DFT results

Q: What does ωB97X-D3(BJ) give for the reactant complex of the gas-phase abstraction Al(CH3CH(CH3)O)(CH3)2 + Br → Al(CH3C(CH3)O)(CH3)2 + HBr (doublet)?
A: The ΔS(298 K, 1 bar) relative to separated reactants is -117.9 J/(mol K), the length of the additional Al-Br bond between the two reactants is 2.28 Å, the MBO(Al–Br) for the additional bond between reactants 1 and 2 is 1.07, the Hirshfeld partial charge summed over the first reactant's atoms is 0.23 e and the excess of spin-up over spin-down electrons on the first reactant's atoms is 0.96.

Task: estimate the hybrid DFT (HSE06) result for interstitial O$_2$ in a-InGaZnO$_4$ (cooling rate 3 K/ps) (mean over sites beside voids) (remark: a learned potential made the glass; not checked against measurements; it may sooner change its charge at most sites; a lower hop is often missed; one hop doesn't show how mobile it is; the sites that gave a value needn't be typical).
Answer: lowest activation barrier ΔE‡ for single-step O$_2$ migration (charge 0) 1.69 eV

Task: estimate the hybrid DFT (HSE06) result for an O atom (bonded to 2 Al at 1.72 to 1.76 Å with an angle of 139°; 5.2 Å from the defect's centre; 5.5 Å into the amorphous Al2O3 from the interface) at an O vacancy (charge 0; 3.0 Å into the amorphous Al2O3 from the interface) in a stack of ZrO$_2$ on Al$_2$O$_3$ (both amorphous) (remark: one small model of the interface).
Answer: O IAO charge (ground state) -0.92 e

Task: estimate the DFT (r2SCAN) result for a P interstitial in tantalum carbide (TaC) in Fm$\bar{3}$m (most stable site, P takes a site of C and pushes that atom out, P next to 1 C, host C displaced off the lattice sites).
Answer: P LVM energy (lowest of 3 modes, fixed host) 51 meV, ħω_2 of P in the frozen host (ω$_1$ ≤ ω$_2$ ≤ ω$_3$) 56 meV and highest vibrational mode energy ħω of P (host atoms fixed) 57 meV